When CaAg3 (R-3m) is calculated with r2SCAN meta-GGA (remark: metallic, and in good metals electrons carry most of the heat), the bulk/shear modulus ratio is 2.96, the speed of sound (longitudinal) is 3.75 km s⁻¹, the transverse sound velocity is 1.81 km s⁻¹, the mean acoustic wave velocity is 2.03 km s⁻¹, the Debye temperature (ΘD) is 219 K and the minimum phonon thermal conductivity is 0.53 W/(m K). When Ga2AuNiTe4 (I-4) is calculated with HSE06 hybrid DFT, the calculated band-gap energy is 0.79 eV.